Calculated properties

Within hybrid DFT (HSE06), substitutional Mg on the Ga site adjacent to substitutional Mg on the Ga site (Mg_Ga–Mg_Ga) in GaN (charge -1, spin 1/2, about Cs symmetry, nucleus: Mg with 4 N at 2.01 to 2.10 Å, part of the defect, 2.1 Å from the atom with the most spin) is found to have an e²qQ/h for ²⁵Mg of 10.8 MHz, an asymmetry parameter of the electric-field-gradient (EFG) tensor of 0.56, a site spin magnetisation (Voronoi-cell integration) of 0.014 electrons, an atomic s spin population ρs (PAW sphere) of -0.002 electrons, a p contribution to the site's PAW-sphere spin magnetisation of 0.004 electrons and an atomic d spin population ρd (PAW sphere) of 0.004 electrons. Within hybrid DFT (HSE06), a Mg monovacancy adjacent to substitutional Al on the Mg site (V_Mg–Al_Mg) in MgO (charge +1, spin 1, about C2v symmetry, nucleus: Mg with 6 O at 2.04 to 2.15 Å, 2.15 Å from the atom with the most spin, mean of 4 alike) is found to have an e²qQ/h for ²⁵Mg of 3.47 MHz, an asymmetry parameter of the electric-field-gradient (EFG) tensor of 0.49, a site spin magnetisation (Voronoi-cell integration) of -0.005 electrons, an atomic s spin population ρs (PAW sphere) of -0.001 electrons, a p contribution to the site's PAW-sphere spin magnetisation of -0.001 electrons and an atomic d spin population ρd (PAW sphere) of -0.001 electrons. An O interstitial defect adjacent to substitutional Mg on the Si site (O_i–Mg_Si) in 4H-SiC (4H polytype, charge +1, spin 1/2, on the quasi-cubic site of Si, about C1 symmetry, nucleus: Mg with 1 O at 1.99 Å and 4 C at 2.02 to 2.46 Å, part of the defect, 2.1 Å from the atom with the most spin) was studied in hybrid DFT (HSE06), where its e²qQ/h for ²⁵Mg equals -19.2 MHz, its asymmetry parameter of the electric-field-gradient (EFG) tensor equals 0.85, its site spin magnetisation (Voronoi-cell integration) equals 0.058 electrons, its atomic s spin population ρs (PAW sphere) equals -0.002 electrons, its p contribution to the site's PAW-sphere spin magnetisation equals 0.022 electrons and its atomic d spin population ρd (PAW sphere) equals 0.007 electrons. Within r2SCAN on HSE06 geometries, a C self-interstitial adjacent to a substitutional Mg impurity (C_i–Mg_C) in diamond (C) (charge -1, spin 1/2, about Cs symmetry, nucleus: Mg with 11 C at 1.88 to 2.58 Å, part of the defect, 3.57 Å from the atom with the most spin) is found to have an e²qQ/h for ²⁵Mg of 17.5 MHz and a site spin magnetisation (Voronoi-cell integration) of 0.001 electrons.